Calculated properties

1. BaMg2Sb2(10-11) covered by Ti(10-10): r2SCAN+rVV10 shortest distance across 2.78 Å, interface dipole 1.20 eV
2. LiF(001) (rock salt type) with a Mo(110) overlayer: r2SCAN+rVV10 spacing 2.67 Å
3. GeMoO4 [C2/m, no. 12], partner: Au(111): r2SCAN work of adhesion to Au(111) by r2SCAN 0.26 J/m², wetting ratio with Au(111) by r2SCAN 0.15, energy of the interface with Au(111) by r2SCAN 1.56 J/m²
4. AlC5Hf4Ta2 [P-3m1, no. 164]: r2SCAN net moment 0.0 μB/atom
5. Na4O10Sr4TiZr [P4, no. 75]: G0W0 with spin-orbit coupling calculated band gap 6.1 eV
6. Laves phase Ni3SiTi2: r2SCAN shear modulus 108 GPa, Young's modulus 275 GPa
7. η-carbide-type Co2OTi4: r2SCAN mass that the first step takes up as Mg 2.5 %
8. B4C [Cm]: HSE06 calculated band gap 3.8 eV; vs experimental value: B4C (R-3m): band gap 2.09 eV (optical measurements)
9. Pm-3m TiRe(110) on Fm-3m SrO(100): r2SCAN+rVV10 (remark: this method failed a lab check: work of separation) work of separation 1.01 J/m²
10. GeO4Th3 [R-3m, no. 166]: r2SCAN bulk modulus 152 GPa
11. amorphous SiO2/HfO2 with a mixed-oxide dipole layer (50% Al, 50% Ga): r2SCAN (remark: a learned potential made the glass) threshold shift 0.173 V, added thickness 2.04 Å, energy per cation from its crystalline oxide 0.372 eV
12. LiBr(100) covered by Co2MnSi(110): r2SCAN+rVV10 (remark: this method failed a lab check: work of separation) work of separation 0.362 J/m²